DFT results

According to r2SCAN+rVV10, the reaction aniline → C6H6N* + H* (by C-H scission) on clean W(110) surface (1.13 nm² cell) (remark: this method missed its lab check on barriers) has an energy barrier with respect to the adsorbed state of 0.93 eV and a ΔE‡ relative to the separated reactants of -2.75 eV. At the r2SCAN+rVV10 level, the reaction O-H* + HfCp(NMe2)3 → O-Hf(NMe2)3* + CpH (first ligand exchange) on hydroxylated monoclinic HfO2(-111) with 2.3×10¹⁴ cm⁻² terminal and 2.3×10¹⁴ cm⁻² bridging OH groups (1.31 nm² cell) (remark: this method missed its lab check on barriers; a higher saddle may lie on the way; a lower path may exist) shows an activation energy with respect to the adsorbed reactant of 0.70 eV, a ΔE_TS with reactants at infinite separation as reference of -0.56 eV, a reverse activation energy from the adsorbed products of 2.59 eV and a max(E_j − E_i) over all states i and later states j of the reaction path, including the desorbed state of 0.70 eV. At the r2SCAN+rVV10 level, the reaction O-H* + O-GaEt2* → (O)2GaEt* + C2H6 (later ligand exchange; following O-H* + GaEt3 → O-GaEt2* + C2H6; the grafted Ga is bonded to one O and one OH of the surface) on hydroxylated α-Al2O3 substrate, (0001) face, bridging OH site density 15.3 nm⁻² (1.37 nm² cell) (remark: this method missed its lab check on barriers) shows an E_a of 1.06 eV and a reverse activation energy from the adsorbed products of 1.63 eV. According to HSE06-D3(BJ)//r2SCAN+rVV10, the reaction O-H* + Ru(PhEt)(Et-chd) → O-Ru(PhEt)(Et-chd·H)* (Ru(PhEt)(Et-chd) = (1-ethyl-1,4-cyclohexadiene)(ethylbenzene)ruthenium) on Cu2O(100) with 5.6 bridging OH per nm² (a model of copper's native oxide) (1.43 nm² cell) (remark: r2SCAN+rVV10 missed its lab check on barriers; a lower path may exist; crowded by its periodic images) has an energy barrier with respect to the adsorbed state of 2.04 eV. At the r2SCAN+rVV10 level, the reaction O-H* + HfCp(OMe)3 → O-Hf(OMe)3* + CpH (HfCp(OMe)3 = (cyclopentadienyl)trimethoxohafnium) on methyl-terminated amorphous SiO2 with residual OH (2.8 Si-CH3 and 1.4 OH per nm²), a model of SiOCH (1.45 nm² cell) (remark: this method missed its lab check on barriers; one patch of a glass that a learned potential made; the slab may have a lower form) shows an energy barrier with respect to the adsorbed state of 1.00 eV and a ΔE‡ relative to the separated reactants of -0.14 eV. At the optB88-vdW//r2SCAN+rVV10 level, the reaction O-H* + hexyne → O-(hexyne·H)* (hexyne = 3-hexyne) on amorphous TiO2 with 4.1×10¹⁴ OH/cm² (1.46 nm² cell) (remark: r2SCAN+rVV10 missed its lab check on barriers; one patch of a glass that a learned potential made; the saddle may be that of another motion) shows an energy barrier with respect to the adsorbed state of 0.96 eV and a ΔE‡ relative to the separated reactants of -0.13 eV. At the rev-vdW-DF2//r2SCAN+rVV10 level, the reaction N-H* + AlMe2(OiPr) → N-AlMe2* + iPrOH (AlMe2(OiPr) = isopropoxodimethylaluminium) on amorphous Si3N4 with 4.3 NH2 and 4.3 NH per nm² (1.16 nm² cell) (remark: r2SCAN+rVV10 missed its lab check on barriers; a lower path may exist; its edge-sharing tetrahedra may be unusually reactive; one patch of a glass that a learned potential made; the slab has a lower form) shows an energy barrier with respect to the adsorbed state of 0.62 eV and a ΔE‡ relative to the separated reactants of -1.14 eV. At the ωB97M-V//r2SCAN+rVV10 level, the reaction F* + H* → HF(g) (recombinative desorption) at an atom of a step's edge and a top atom bonded to it (Si-F and C-H) on otherwise H-covered 4H-SiC(000-1) with bilayer steps (2.62 nm² cell) (remark: r2SCAN+rVV10 missed its lab check on barriers; the saddle may be that of another motion) shows an E_a of 4.21 eV, a reverse activation energy from the adsorbed products of 0.01 eV and a max(E_j − E_i) over all states i and later states j of the reaction path, including the desorbed state of 4.49 eV. According to ωB97M-V//r2SCAN+rVV10 with a CCSD(T) cluster correction, the reaction Si-H* + SiMe3(NMe2) → Si-NMe2* + SiHMe3 (ligand's swap with surface hydrogen) on H-terminated Si(100)-(2×1) with one H per dimer atom (1.18 nm² cell) (remark: not checked against measurements) has an activation energy with respect to the adsorbed reactant of 1.55 eV, a ΔE_TS with reactants at infinite separation as reference of 1.04 eV, a reverse activation energy from the adsorbed products of 1.45 eV and a max(E_j − E_i) over all states i and later states j of the reaction path, including the desorbed state of 1.55 eV. According to rev-vdW-DF2//r2SCAN+rVV10, the reaction Hacac → C5H7O2* + H* (by C-H scission; Hacac = acetylacetone (enol)) on clean Ru(0001) surface (1.01 nm² cell) (remark: r2SCAN+rVV10 missed its lab check on barriers) has an energy barrier with respect to the adsorbed state of 0.03 eV and a ΔE‡ relative to the separated reactants of -1.64 eV. At the r2SCAN+rVV10 level, the etch step (*Ge)(*GeH)(*Si)Si(OH) + H2O(g) + H2O(g) → (*Ge)(*GeH)Si(OH)2 + *SiH + H2O(g) (H2O breaking the Si-Si back bond, with a second H2O as the proton's relay) on slab of Si0.5Ge0.5(100) with OH and H bonded to the Si and Ge atoms of each dimer, respectively, on alternating sides of the row (at the Si that starts bonded to O at 1.66, Si at 2.36, Ge at 2.40 and Ge at 2.47 Å, whose 2.36 Å bond breaks, 1.22 nm² cell) (remark: this method missed its lab check on barriers; one random arrangement of the alloy) shows a reaction barrier measured from the adsorbed initial state of 1.73 eV, a saddle-point energy relative to the separated-reactant asymptote of 0.36 eV and a reverse activation energy relative to the adsorbed products of 1.49 eV. At the ωB97M-V//r2SCAN+rVV10 level, the reaction Si2H6(g) + H* → SiH3* + SiH4(g) (exchange with a surface group; the molecule's Si atom gives one of its own H atoms to the leaving group, and takes the surface's) at a surface Ge atom on H-covered Ge(110) (1.36 nm² cell) (remark: not checked against measurements) shows an activation energy with respect to the adsorbed reactant of 1.93 eV, a ΔE_TS with reactants at infinite separation as reference of 1.64 eV, a reverse activation energy from the adsorbed products of 2.25 eV and a max(E_j − E_i) over all states i and later states j of the reaction path, including the desorbed state of 1.93 eV. At the HSE06-D3(BJ)//r2SCAN+rVV10 level, the reaction O-HfCl3* + H2O → O-HfCl2(OH)* + HCl (co-reactant's ligand exchange; following O-H* + HfCl4 → O-HfCl3* + HCl; the grafted Hf is bonded to two O and one OH of the surface) on a-Ta2O5 surface, OH coverage 4.7 nm⁻² (1.27 nm² cell) (remark: r2SCAN+rVV10 missed its lab check on barriers; a lower path may exist; one patch of a glass that a learned potential made; other bonds change too; the barrier may be largely the molecule's release from another site) shows an activation energy with respect to the adsorbed reactant of 0.81 eV, a ΔE_TS with reactants at infinite separation as reference of -0.07 eV, an E_a,rev (from an intermediate) of 0.65 eV and a max(E_j − E_i) over all states i and later states j of the reaction path, including the desorbed state of 1.31 eV. At the r2SCAN+rVV10 level, the reaction Ge2H6(g) → GeH3* + GeH3* (dissociative adsorption; GeH3 goes to the Si atom and GeH3 to the As atom) at the two atoms of one dimer (bare Si and bare As) on Si(001)-(2×1):H surface, apart from the reacting sites (2.36 nm² cell) (remark: this method missed its lab check on barriers) shows an activation energy with respect to the adsorbed reactant of 0.60 eV, a ΔE_TS with reactants at infinite separation as reference of 0.19 eV, a reverse activation barrier E_a(rev) of 0.72 eV and an overall energy barrier (largest rise from any state to a later one) of 0.60 eV. According to RPBE//r2SCAN+rVV10, the reaction Mo(cht)(CO)3 → Mo(cht)(CO)2* + CO* (Mo(cht)(CO)3 = tricarbonyl(cycloheptatriene)molybdenum) on clean Cu(111) surface (0.88 nm² cell) (remark: r2SCAN+rVV10 missed its lab check on barriers; a higher saddle may lie on the way; the adsorbed molecule has a nearly broken bond) has an energy barrier with respect to the adsorbed state of 0.45 eV. At the RPBE//r2SCAN+rVV10 level, the reaction O-H* + Ti(OiPr)4 → O-Ti(OiPr)3* + iPrOH (first ligand exchange) on hydroxylated (001) surface of monoclinic ZrO2, bearing 7.5 bridging OH groups per square nanometre (1.07 nm² cell) (remark: r2SCAN+rVV10 missed its lab check on barriers; crowded by its periodic images) shows an activation energy with respect to the adsorbed reactant of 0.20 eV, a ΔE_TS with reactants at infinite separation as reference of 1.30 eV and a reverse activation energy from the adsorbed products of 0.04 eV.